Calculations on NbRuPtCu (Pmmm, #47) with DFT (r2SCAN) yield a per-atom electron population of the occupied Cu(3d) states of 9.7 and a centre of gravity of the occupied Cu 3d states with respect to the Fermi energy of -3.31 eV.
With DFT (r2SCAN), we obtain for CaAgAs (P4/nmm, #129) a per-atom electron population of the occupied Ag(4d) states of 9.9, a centroid of the occupied Ag 4d PDOS (E_VBM = 0) of -5.16 eV, a per-atom electron population of the occupied As(4s) states of 1.8, a centroid of the occupied As 4s PDOS (E_VBM = 0) of -11.10 eV, a per-atom electron population of the occupied As(4p) states of 4.7 and a centroid of the occupied As 4p PDOS (E_VBM = 0) of -2.70 eV.
With r²SCAN+U+rVV10, we obtain for Cs3CoI5 (Pnma) a per-atom electron population of the occupied Cs(5p) states of 6.0, a centroid of the occupied Cs 5p PDOS (E_VBM = 0) of -7.28 eV, a per-atom electron population of the occupied Co(3d) states of 7.4, a centroid of the occupied Co 3d PDOS (E_VBM = 0) of -3.66 eV, a per-atom electron population of the occupied I(5p) states of 5.6 and a centroid of the occupied I 5p PDOS (E_VBM = 0) of -1.08 eV.
With DFT (r2SCAN), we obtain for La4Pd3Sn (Pmm2, #25) a per-atom electron population of the occupied Sn(5s) states of 1.3, a centre of gravity of the occupied Sn 5s states with respect to the Fermi energy of -7.34 eV, a per-atom electron population of the occupied Sn(5p) states of 2.9 and a centre of gravity of the occupied Sn 5p states with respect to the Fermi energy of -1.87 eV.
Calculations on KMoO2(AsO4) (Pnma, #62) with DFT (r2SCAN) yield a per-atom electron population of the occupied As(4p) states of 1.2, a centroid of the occupied As 4p PDOS (E_VBM = 0) of -4.60 eV, a per-atom electron population of the occupied O(2p) states of 4.8 and a centroid of the occupied O 2p PDOS (E_VBM = 0) of -2.20 eV.
Calculations on SrLa2Si6 (P6/mmm, #191) with DFT (r2SCAN) yield a per-atom electron population of the occupied La(5d) states of 2.3, a centre of gravity of the occupied La 5d states with respect to the Fermi energy of -2.52 eV, a per-atom electron population of the occupied La(4f) states of 0.2, a centre of gravity of the occupied La 4f states with respect to the Fermi energy of -1.27 eV, a per-atom electron population of the occupied Si(3p) states of 2.9 and a centre of gravity of the occupied Si 3p states with respect to the Fermi energy of -3.86 eV.
Calculations on cubic Hf3N4 with DFT (r2SCAN) yield a per-atom electron population of the occupied Hf(5d) states of 2.0, a centroid of the occupied Hf 5d PDOS (E_VBM = 0) of -3.78 eV, a per-atom electron population of the occupied N(2p) states of 4.2 and a centroid of the occupied N 2p PDOS (E_VBM = 0) of -3.23 eV.
With r²SCAN+rVV10, we obtain for La3GaP (C2/m, #12) a per-atom electron population of the occupied La(5d) states of 2.1, a centre of gravity of the occupied La 5d states with respect to the Fermi energy of -1.56 eV, a per-atom electron population of the occupied La(4f) states of 0.1, a centre of gravity of the occupied La 4f states with respect to the Fermi energy of -1.37 eV, a per-atom electron population of the occupied Ga(4s) states of 1.2 and a centre of gravity of the occupied Ga 4s states with respect to the Fermi energy of -5.68 eV.
Calculations on C15H7BBr4F2N2 (C2/c, #15) with r²SCAN+rVV10 yield a per-atom electron population of the occupied N(2p) states of 3.5, a centroid of the occupied N 2p PDOS (E_VBM = 0) of -5.98 eV, a per-atom electron population of the occupied Br(4p) states of 5.0, a centroid of the occupied Br 4p PDOS (E_VBM = 0) of -3.04 eV, a per-atom electron population of the occupied F(2p) states of 5.5 and a centroid of the occupied F 2p PDOS (E_VBM = 0) of -4.90 eV.
With DFT (r2SCAN), we obtain for LaNiAuGe2 (I-4m2) a per-atom electron population of the occupied Au(5d) states of 9.5, a centre of gravity of the occupied Au 5d states with respect to the Fermi energy of -5.56 eV, a per-atom electron population of the occupied Ge(4s) states of 1.4, a centre of gravity of the occupied Ge 4s states with respect to the Fermi energy of -9.08 eV, a per-atom electron population of the occupied Ge(4p) states of 3.0 and a centre of gravity of the occupied Ge 4p states with respect to the Fermi energy of -3.42 eV.
With DFT (r2SCAN), we obtain for RbMgBO3 (P213, #198) a per-atom electron population of the occupied Rb(4p) states of 6.0, a centroid of the occupied Rb 4p PDOS (E_VBM = 0) of -8.63 eV, a per-atom electron population of the occupied B(2p) states of 1.1, a centroid of the occupied B 2p PDOS (E_VBM = 0) of -3.59 eV, a per-atom electron population of the occupied O(2p) states of 5.2 and a centroid of the occupied O 2p PDOS (E_VBM = 0) of -2.02 eV.
Calculations on CuHgMn2O6 (C2/m, #12) with r²SCAN+U yield a per-atom electron population of the occupied O(2p) states of 5.0 and a centroid of the occupied O 2p PDOS (E_VBM = 0) of -3.50 eV.
With DFT (r2SCAN), we obtain for Ir4Zn2InSn (P4/mmm, #123) a per-atom electron population of the occupied Ir(5d) states of 8.3, a centre of gravity of the occupied Ir 5d states with respect to the Fermi energy of -2.92 eV, a per-atom electron population of the occupied Zn(3d) states of 10, a centre of gravity of the occupied Zn 3d states with respect to the Fermi energy of -7.47 eV, a per-atom electron population of the occupied In(5s) states of 1.2 and a centre of gravity of the occupied In 5s states with respect to the Fermi energy of -7.47 eV.
With DFT (r2SCAN), we obtain for Y4Fe3IrSi4 (P-4m2) a per-atom electron population of the occupied Si(3p) states of 3.1 and a centre of gravity of the occupied Si 3p states with respect to the Fermi energy of -3.26 eV.
Calculations on LaNiSiH (P4/nmm) with DFT (r2SCAN) yield a per-atom electron population of the occupied La(5d) states of 2.1, a centre of gravity of the occupied La 5d states with respect to the Fermi energy of -2.81 eV, a per-atom electron population of the occupied La(4f) states of 0.2, a centre of gravity of the occupied La 4f states with respect to the Fermi energy of -2.16 eV, a per-atom electron population of the occupied Ni(3d) states of 8.9 and a centre of gravity of the occupied Ni 3d states with respect to the Fermi energy of -2.34 eV.
Calculations on MnCoRuSb (F-43m, #216) with DFT (r2SCAN) yield a per-atom electron population of the occupied Mn(3d) states of 5.7, a centre of gravity of the occupied Mn 3d states with respect to the Fermi energy of -2.70 eV, a per-atom electron population of the occupied Co(3d) states of 8.0, a centre of gravity of the occupied Co 3d states with respect to the Fermi energy of -2.10 eV, a per-atom electron population of the occupied Ru(4d) states of 7.7 and a centre of gravity of the occupied Ru 4d states with respect to the Fermi energy of -2.66 eV.
With DFT (r2SCAN), we obtain for Rh3Sb (P63/mmc, #194) a per-atom electron population of the occupied Rh(4d) states of 8.3, a centre of gravity of the occupied Rh 4d states with respect to the Fermi energy of -2.77 eV, a per-atom electron population of the occupied Sb(5s) states of 1.5, a centre of gravity of the occupied Sb 5s states with respect to the Fermi energy of -10.74 eV, a per-atom electron population of the occupied Sb(5p) states of 3.1 and a centre of gravity of the occupied Sb 5p states with respect to the Fermi energy of -5.21 eV.
With DFT (r2SCAN), we obtain for ScFe4As12 (Im-3, #204) a per-atom electron population of the occupied Sc(3d) states of 1.8, a centre of gravity of the occupied Sc 3d states with respect to the Fermi energy of -2.47 eV, a per-atom electron population of the occupied Fe(3d) states of 7.0, a centre of gravity of the occupied Fe 3d states with respect to the Fermi energy of -1.66 eV, a per-atom electron population of the occupied As(4s) states of 1.7 and a centre of gravity of the occupied As 4s states with respect to the Fermi energy of -10.94 eV.
With DFT (r2SCAN), we obtain for ScPd2Si2 (I4/mmm, #139) a per-atom electron population of the occupied Sc(3d) states of 1.8, a centre of gravity of the occupied Sc 3d states with respect to the Fermi energy of -1.98 eV, a per-atom electron population of the occupied Pd(4d) states of 9.3, a centre of gravity of the occupied Pd 4d states with respect to the Fermi energy of -4.14 eV, a per-atom electron population of the occupied Si(3p) states of 3.0 and a centre of gravity of the occupied Si 3p states with respect to the Fermi energy of -3.93 eV.
Calculations on LaPdAs (P63/mmc) with DFT (r2SCAN) yield a per-atom electron population of the occupied As(4s) states of 1.5, a centre of gravity of the occupied As 4s states with respect to the Fermi energy of -11.55 eV, a per-atom electron population of the occupied As(4p) states of 3.8 and a centre of gravity of the occupied As 4p states with respect to the Fermi energy of -3.42 eV.
With r²SCAN+rVV10, we obtain for KFe4HC13O13 (Cc, #9) a per-atom electron population of the occupied K(3p) states of 6.0, a centroid of the occupied K 3p PDOS (E_VBM = 0) of -13.25 eV, a per-atom electron population of the occupied Fe(3d) states of 6.9, a centroid of the occupied Fe 3d PDOS (E_VBM = 0) of -2.28 eV, a per-atom electron population of the occupied H(1s) states of 1.1 and a centroid of the occupied H 1s PDOS (E_VBM = 0) of -4.27 eV.
Calculations on Mg2SnGeP4 (I-4, #82) with DFT (r2SCAN) yield a per-atom electron population of the occupied P(3p) states of 4.2 and a centroid of the occupied P 3p PDOS (E_VBM = 0) of -2.13 eV.
Calculations on La6YAg5 (Cmmm) with DFT (r2SCAN) yield a per-atom electron population of the occupied Ag(4d) states of 9.7 and a centre of gravity of the occupied Ag 4d states with respect to the Fermi energy of -4.99 eV.
With r²SCAN+U, we obtain for MgCdNp2O8 (Cmmm) a per-atom electron population of the occupied Cd(4d) states of 9.9, a centroid of the occupied Cd 4d PDOS (E_VBM = 0) of -6.39 eV, a per-atom electron population of the occupied Np(6d) states of 1.6, a centroid of the occupied Np 6d PDOS (E_VBM = 0) of -3.41 eV, a per-atom electron population of the occupied Np(5f) states of 3.6 and a centroid of the occupied Np 5f PDOS (E_VBM = 0) of -1.54 eV.
Calculations on Mg2Pd3P2 (C2/m, #12) with DFT (r2SCAN) yield a per-atom electron population of the occupied Pd(4d) states of 9.3, a centre of gravity of the occupied Pd 4d states with respect to the Fermi energy of -3.66 eV, a per-atom electron population of the occupied P(3p) states of 4.0 and a centre of gravity of the occupied P 3p states with respect to the Fermi energy of -4.23 eV.
Calculations on NSe2 (P1, #1) with r²SCAN+rVV10 yield a per-atom electron population of the occupied N(2p) states of 3.0, a centroid of the occupied N 2p PDOS (E_VBM = 0) of -6.63 eV, a per-atom electron population of the occupied Se(4p) states of 3.9 and a centroid of the occupied Se 4p PDOS (E_VBM = 0) of -2.98 eV.
With r²SCAN+U, we obtain for RbVOF3 (Pbam, #55) a per-atom electron population of the occupied F(2p) states of 5.7 and a centroid of the occupied F 2p PDOS (E_VBM = 0) of -4.46 eV.
Calculations on BaPb4Te5 (Immm, #71) with r²SCAN+rVV10 yield a per-atom electron population of the occupied Ba(5p) states of 6.0, a centroid of the occupied Ba 5p PDOS (E_VBM = 0) of -12.88 eV, a per-atom electron population of the occupied Pb(6s) states of 2.0, a centroid of the occupied Pb 6s PDOS (E_VBM = 0) of -7.34 eV, a per-atom electron population of the occupied Pb(6p) states of 1.8 and a per-atom electron population of the occupied Te(5s) states of 1.8.
With DFT (r2SCAN), we obtain for Y3RuGa3 (C2/m) a per-atom electron population of the occupied Ga(4p) states of 2.4 and a centre of gravity of the occupied Ga 4p states with respect to the Fermi energy of -2.01 eV.
Calculations on YMgNi2Ge2 (P-3m1, #164) with DFT (r2SCAN) yield a per-atom electron population of the occupied Y(4d) states of 2.1, a centre of gravity of the occupied Y 4d states with respect to the Fermi energy of -2.47 eV, a per-atom electron population of the occupied Ni(3d) states of 8.9, a centre of gravity of the occupied Ni 3d states with respect to the Fermi energy of -1.93 eV, a per-atom electron population of the occupied Ge(4s) states of 1.5 and a centre of gravity of the occupied Ge 4s states with respect to the Fermi energy of -9.17 eV.
Calculations on LaSc2Ag2 (P4/mbm, #127) with DFT (r2SCAN) yield a per-atom electron population of the occupied La(5d) states of 2.7, a centre of gravity of the occupied La 5d states with respect to the Fermi energy of -1.28 eV, a per-atom electron population of the occupied La(4f) states of 0.1, a centre of gravity of the occupied La 4f states with respect to the Fermi energy of -1.01 eV, a per-atom electron population of the occupied Sc(3d) states of 1.8 and a centre of gravity of the occupied Sc 3d states with respect to the Fermi energy of -1.35 eV.
Calculations on MgGe4V2O12 (P1, #1) with r²SCAN+U yield a per-atom electron population of the occupied O(2p) states of 5.1 and a centroid of the occupied O 2p PDOS (E_VBM = 0) of -4.30 eV.